Crystal, Symmetry, Method, Remark, Result
Bi2Re3O12, Aea2, DFT-r2SCAN, -, E_form -1.65 eV atom⁻¹
RuAl(110) (Pm3̄m)/GeSe(100) (Pnma) interface, -, r²SCAN+rVV10, this method failed a lab check: work of separation, ideal work of separation 1.94 J/m²
GaAs0.5Sb0.5/In0.125Al0.875As on In0.0625Ga0.9375As(001), -, HSE06+SOC, -, ΔEc (In₀.₁₂₅Al₀.₈₇₅As relative to GaAs₀.₅Sb₀.₅) -0.0356 eV; ΔEv (GaAs₀.₅Sb₀.₅ relative to In₀.₁₂₅Al₀.₈₇₅As) 1.08 eV; theoretical band gap Eg of GaAs₀.₅Sb₀.₅ 0.861 eV; theoretical band gap Eg of In₀.₁₂₅Al₀.₈₇₅As 1.91 eV
β-Al0.25Ga1.75O3/β-Al1.5In0.5O3 on β-Ga2O3(−201), -, a dielectric-dependent hybrid+SOC, this method failed a lab check: barrier for holes, ΔEv (β-Al₀.₂₅Ga₁.₇₅O₃ relative to β-Al₁.₅In₀.₅O₃) 0.0345 eV
MgPdP, #216, DFT-r2SCAN, -, shear modulus 28 GPa; Young's modulus of elasticity 76 GPa
Fm-3m ScS(100) on P4/nmm ZrSiS(001), -, r²SCAN+rVV10, -, ideal work of separation 1.27 J/m²; minimum interfacial distance 2.65 Å; work function difference (ScS minus ZrSiS) -1.90 eV
Fm-3m ScSe(100) on Pm-3m NdHg(100), -, r²SCAN+rVV10, -, ideal work of separation 1.67 J/m²; minimum interfacial distance 2.88 Å; work function difference (ScSe minus NdHg) -0.133 eV
Mg₂Zn₂InNS₄, #29, an estimate of the branch point (r²SCAN), -, EBP − E_VBM 1.71 eV
La₂O₂Te(101) (I4/mmm)/ZnF₂(110) (P4₂/mnm) interface, -, r²SCAN+rVV10, -, ideal work of separation 0.571 J/m²; minimum interfacial distance 2.53 Å; interface dipole potential -1.25 eV
Ag₂F(101̄0) (P3̄m1)/SnF₄(001) (I4/mmm) interface, -, r²SCAN+rVV10, -, minimum interfacial distance 2.34 Å; interface dipole potential -1.93 eV
"P-6m2 MoP(0001) on 4H SiC(0001)A, fit 3", -, r²SCAN+rVV10, this method failed a lab check: work of separation, ideal work of separation 5.63 J/m²
β-In0.25Ga1.75O3/β-Ga2O3 on β-Ga2O3(010), -, a dielectric-dependent hybrid+SOC, this method failed a lab check: barrier for holes, ΔEv (β-In₀.₂₅Ga₁.₇₅O₃ relative to β-Ga₂O₃) -0.0427 eV
Ag(100) (Fm3̄m)/LiF(100) (Fm3̄m) interface, -, r²SCAN+rVV10, this method failed a lab check: work of separation, ideal work of separation 0.470 J/m²
"Ir(111) (Fm3̄m)/BaSnO₃(110) (Pm3̄m) interface, fit 3", -, r²SCAN+rVV10, -, minimum interfacial distance 1.95 Å; interface dipole potential 0.646 eV
P21/c Ca3WO6(010) on I-42d CuInS2(110), -, r²SCAN+rVV10, -, ideal work of separation 1.09 J/m²; minimum interfacial distance 1.98 Å; interface dipole potential -0.910 eV
V₃B₄(001) (Immm)/CdF₂(110) (Fm3̄m) interface, -, r²SCAN+rVV10, -, minimum interfacial distance 1.87 Å; interface dipole potential 0.0918 eV
TaIr₃(100) (Pm3̄m)/ZnTe(100) (F4̄3m) interface, -, r²SCAN+rVV10, this method failed a lab check: work of separation, ideal work of separation 2.61 J/m²
Co₃CuSi₈, #123, DFT-r2SCAN, -, E_form -0.28 eV atom⁻¹
ZnGeP₂(100) (I4̄2d)/CdP₂(100) (Pna2₁) interface, -, r²SCAN+rVV10, -, ideal work of separation 1.11 J/m²; minimum interfacial distance 2.29 Å; interface dipole potential 0.0262 eV
"film of BP(100) (F4̄3m) on AlN(101̄0) (P6₃mc), fit 3", -, r²SCAN+rVV10 with HSE06 band edges, -, ΔEv (BP relative to AlN) 2.11 eV; ΔEc (BP relative to AlN) -1.58 eV
KMgF₃(110) (Pm3̄m)/LaFeO₃(100) (Pnma) interface, -, r²SCAN+rVV10, -, ideal work of separation 1.98 J/m²; minimum interfacial distance 1.97 Å; interface dipole potential -0.0112 eV
bilayer with HfS₂ on top of WSeS, -, HSE06 with r²SCAN's spin-orbit shift, -, theoretical band gap Eg of WSeS 1.90 eV; theoretical band gap Eg of HfS₂ 2.01 eV
Nb(110) on TiO2-ended SrTiO3(001) (cubic perovskite structure), -, r²SCAN+rVV10 with HSE06 band edges, -, electron Schottky barrier 0.0933 eV
"YSi(001) (Cmcm)/NaCl(100) (Fm3̄m) interface, fit 2", -, r²SCAN+rVV10, -, minimum interfacial distance 2.82 Å; interface dipole potential 1.03 eV